Simulation summary

In2Al2GaAs5 (C2) was studied in TPSS (remark: doubtful: it includes the strain energy of another functional's geometry), where its energy of mixing ΔE_mix (reference states: In2Ga3As5 and In2Al3As5, both in space group C2) equals 0.971 meV/atom.